Formula, Symmetry, System, Functional, Remark, Result
SnIn₂Cu₆Rh₃, C2/m, -, DFT (PBEsol), -, density of states N(E) averaged over approximately EF ± 0.4 eV 0.304 states/eV per atom; G_Hill 69.90 GPa; aggregate Young's modulus Y (VRH) 184.1 GPa; highest Γ-point phonon frequency of the simulation cell 240.6 1/cm; mixing energy relative to RhCu₂In and RhCu₂Sn in the P4/mmm structure -8.819 meV per atom; Poisson's ratio (Hill) 0.317
CdPbTeO6, P312, -, DFT (r2SCAN), without LO-TO splitting, ω_max(Γ) 669 1/cm
AlGaY₃N₅, R3m, -, hybrid DFT (HSE06), -, theoretical direct band gap 2.536 eV
CdZn3Se4, P-4m2, -0.75% biaxial strain in the (110) plane, DFT (PBEsol), without LO-TO splitting, ω_max(Γ) 230 1/cm
Al₃V₂Nb, C2/m, -, r²SCAN+SOC, -, cell volume per atom 15.0 Å^3/atom
AuNi₄Zr, F4̄3m, -, hybrid DFT (HSE06), -, cell volume per atom 12.9 Å^3/atom
SnLi₂K₂Te₄, C222, -, DD-RSH-CAM, -, theoretical direct band gap 2.272 eV
AlGa₂P₃, C222₁, -, DFT (PBEsol), without LO-TO splitting, ω_max(Γ) 440 1/cm
InCu₅, P6̄m2, -, DFT (PBEsol), -, theoretical bandgap energy 0.00 eV
Al₃Co₃VNb₂Li₃, Imm2, -, PET-OMat-S+D3(BJ) (machine-learned potential), -, bulk modulus K 150 GPa
In₂Nb₅Ti, I4/mmm, -, r²SCAN+SOC, -, cell volume per atom 18.6 Å^3/atom
CdCN₂, R3̄m, -1% biaxial strain in the (0001) plane, TASK, -, theoretical bandgap energy 3.46 eV